monoclinic Co3Ni3Ge2Si4 (Pm), at a pressure of 16 GPa by r2SCAN → a-axis lattice constant 5.452 Å, b-axis length 3.286 Å, c 7.311 Å, calculated density 7.822 g/cm^3, average nearest-neighbor distance 2.288 Å, min. Si–1NN distance 2.270 Å
rhombohedral ordered Cd0.5Hg0.5S0.25Se0.75 (R3m) by r2SCAN → a-axis lattice constant 4.316 Å, c 42.26 Å, calculated density 6.541 g/cm^3, average nearest-neighbor distance 2.627 Å